Computed values

LiTaSiO5 (space group Cc)
functional: DFT (r2SCAN)
calculated smallest valence-to-conduction band separation at the same k-point: 4.41 eV

Cs3Sc3Zr2S10 (space group Cm)
functional: hybrid DFT (HSE06)
calculated smallest valence-to-conduction band separation at the same k-point: 2.89 eV

Mg2SnS4 (space group I-4)
functional: DFT (r2SCAN)
calculated smallest valence-to-conduction band separation at the same k-point: 2.56 eV
expt.: Mg2SnS4 (orthorhombic, Pnma): band gap = 2.05 eV (approximate)

Li2PdH4 (space group I4/mmm)
functional: DFT (r2SCAN)
calculated smallest valence-to-conduction band separation at the same k-point: 2.37 eV